{"compound": "the gas-phase dissociative electron attachment e⁻ + MgMe2 → MgMe + CH3⁻", "method": "r2SCAN-D4//ωB97X-D3(BJ)", "remark": "not checked against measurements", "Eth (thermochemical, 0 K) [eV]": 2.57}
{"compound": "a-Si3N4 with an areal density of 4.3 per nm² for NH2 and 4.3 per nm² for NH", "system": "H2 adsorbed on a full inhibitor layer of acetic acid (bound by AcOH + NH2* → C2H3O2* + NH3; 4.3 per nm²), 10 Pa gas pressure, 1.16 nm² cell", "method": "transition-state theory on r2SCAN+rVV10", "remark": "this method missed its lab check on layers' densities and losses; one patch of a glass that a learned potential made; the slab has a lower form", "log10(equilibrium coverage) of the molecularly adsorbed species at 250 °C, as a fraction of sites and with reactions neglected": -7.4}
{"compound": "Si dangling bond back-bonded to two Si and one O near the HfO2/Si(001) interface", "system": "depth 0.5 Å in the Si, upper (001) face against HfO2, interface 1", "method": "DFT-r2SCAN", "remark": "one site in one model; the same calculation in HSE06 failed its lab check", "effective correlation energy U for defect charge q = 0 [eV]": 0.79}
{"compound": "OH-terminated α-Al2O3(0001) with 15.3 bridging OH nm⁻²", "system": "band of the O-H stretch of hydrogen-bonded OH bonded to two Al (one mode per cell) at the reacting site after the step O-H* + O-HfCl3* → (O)2HfCl2* + HCl (earlier: HfCl4 binds at O-H and loses Cl as HCl), supercell cross-section 1.4 nm²", "method": "r2SCAN+rVV10", "remark": "the product may have lower forms", "d_avg of the bonds involved in the stretching mode [Å]": 0.969, "bond-parallel Cartesian force constant k∥ between the two bonded atoms [eV/Å²]": 45.6, "H···O H-bond distance [Å]": 2.12}
{"compound": "amorphous SiO2 film on amorphous InGaZnO4", "system": "O atom (bonded to 1 H at 0.97 Å, 2 Zn at 2.05 to 2.15 Å and 1 In at 2.30 Å; bonded to the added H; 5.2 Å into the amorphous InGaZnO4 from the interface) at interstitial H (charge +1; 6.0 Å into the amorphous InGaZnO4 from the interface) in a stack", "method": "PBEsol ΔSCF on HSE06 geometries", "remark": "atoms' shifts narrowly missed their lab check; one small model of the interface", "O 1s binding energy shift relative to the average inside the defect-free amorphous InGaZnO4 [eV]": 1.33, "O 1s ΔBE (initial-state part, ref. mean BE inside a-InGaZnO4 without the defect) [eV]": 0.74, "screening contribution to the O 1s binding-energy shift with respect to the average inside the a-InGaZnO4 without the defect [eV]": 0.59}
{"compound": "HfO2 in the tetragonal P42/nmc phase", "system": "pinned to the (101) surface mesh of the polar phase at -1% biaxial strain, own lowest-energy film orientation", "method": "DFT (LDA)", "remark": "not checked against measurements", "average high-frequency dielectric constant ε∞": 5.22}
{"compound": "Ag", "space_group": "Fm-3m", "system": "Se substituting for Ag at the unstable stacking fault for 1/6[11-2] slip on (111)", "method": "PBEsol on r2SCAN geometries", "remark": "not checked against measurements", "segregation energy at the site closest to the fault plane (negative = bound) [eV]": -0.102}
{"compound": "gas-phase ion-pair formation e⁻ + MoCl(NMe2) → MoCl⁺ + NMe2⁻ + e⁻", "method": "B2GP-PLYP-D3(BJ)//ωB97X-D3(BJ)", "remark": "not checked against measurements", "Eth (thermochemical, 0 K) [eV]": 10.72}
{"compound": "(Ca, Hf)-codoped w-Al0.75Sc0.25N with Ca on 2.08% and Hf on 2.08% of cation sites", "system": "no applied stress, one quasirandom Al34Sc12HfCaN48 supercell, single-domain homogeneous reversal by way of the h-BN-type structure", "method": "DFT-r2SCAN", "remark": "not checked against measurements", "ferroelectric switching energy barrier [meV per formula unit]": 125.8, "total energy change on polarization reversal with the dopant configuration frozen [meV per formula unit]": 10.0, "spontaneous polarization Ps (half the switched charge along c) [μC/cm2]": 114.8}
{"compound": "cubic InAs", "space_group": "F-43m", "system": "copper interstitial defect", "method": "r2SCAN+rVV10", "Bader charge on Cu for defect charge state q = +1 [e]": 0.20}
{"compound": "reaction Co(tmeda)Cl* → CoCl* + tmeda* on Si-terminated CoSi2(111)", "system": "tmeda: tetramethylethylenediamine", "method": "r2SCAN+rVV10//rev-vdW-DF2", "remark": "this method puts whole depositions too far uphill", "reaction energy relative to isolated adsorbed species, without coadsorbate interactions [eV]": -0.15}
{"compound": "C", "space_group": "Fd-3m", "system": "interstitial fluorine diffusion, path: the lowest for long-range travel, charge -1", "method": "DFT-r2SCAN", "remark": "depends on the cell's size", "migration barrier [eV]": 0.73}